According to r²SCAN, Ge$_{5}$Ir$_{2}$La$_{5}$ (C2/m, monoclinic) has a calculated energy gap of 0.00 eV.

At the HSE level, C8H10CdClN5O2S2 (P2_1) shows a calculated energy gap of 3.27 eV.

According to HSE, Ba$_{2}$HO$_{3}$Y (P4/nmm, tetragonal) has a calculated energy gap of 4.58 eV.

At the r2SCAN+U level, BaCoCuO$_{5}$Y (P4/nmm, tetragonal) shows a calculated energy gap of 1.20 eV.

At the HSE level, BaBr$_{6}$Na$_{4}$ (Cmcm, orthorhombic) shows a calculated energy gap of 5.46 eV.

At the r2SCAN+rVV10 level, AtBiTe (P3m1, trigonal) shows a calculated energy gap of 1.28 eV.

At the HSE level, calcium hexaaluminate (CaAl$_{12}$O$_{19}$) (P6$_{3}$mc, hexagonal) shows a calculated energy gap of 6.39 eV.

At the HSE level, O$_{9}$W$_{2}$Y$_{2}$ (P$\bar{1}$, triclinic) shows a calculated energy gap of 4.48 eV.

According to HSE, KNaCeCl6 (P-31c) has a calculated energy gap of 3.31 eV.

According to HSE, RbSrRu2O8 (C2/m) has a calculated energy gap of 0.00 eV.

According to HSE, AsISrYb (R3m, rhombohedral) has a calculated energy gap of 1.36 eV.

According to HSE, GePt$_{4}$Sn (C2/c, monoclinic) has a calculated energy gap of 0.00 eV.

According to HSE, Np2O2S (P-3m1) has a calculated energy gap of 2.03 eV.

According to HSE, Cu2Cr3GeS8 (R-3m) has a calculated energy gap of 0.00 eV.

At the GW (G₀W₀@HSE06) level, Hg$_{4}$MgTe$_{5}$ (I$\bar{4}$m2, tetragonal) shows a calculated energy gap of 0.66 eV.

At the HSE level, Cl$_{8}$CuNpTl$_{2}$ (P2/m, monoclinic) shows a calculated energy gap of 1.79 eV.